{"formula": "SrSn3Se4", "sg": "Pm-3m", "xc": "DFT (LDA)", "remark": "doubtful", "energy of mixing from SnSe and SrSe in the Fm-3m structure [meV/atom]": 18.82}
{"formula": "SnHf2GeO8", "sg": "Cmmm, orthorhombic", "xc": "PET-OMAD-S (machine-learned potential)", "shear modulus (Hill average) [GPa]": 95.45, "Young's modulus (Hill average) [GPa]": 248.8, "Poisson's ratio (Hill average)": 0.303, "longitudinal speed of sound in a polycrystal [km/s]": 6.466, "transverse speed of sound in a polycrystal [km/s]": 3.437, "elastic Debye temperature [K]": 505.4}